crystal, symmetry, system, theory, atomic volume [A^3/atom]
FeBN₂, No. 164, at 8 GPa, rev-vdW-DF2, 8.6
Sn₃C, No. 156, -, PET-OMat-S (machine-learned potential), 24.1
SnSi₁₁, No. 156, -2.25% isotropic strain within the (0001) plane, r2SCAN, 20.4
full-Heusler MnCo₂Ga, -, -, MACE-MPA-0 (machine-learned potential), 11.8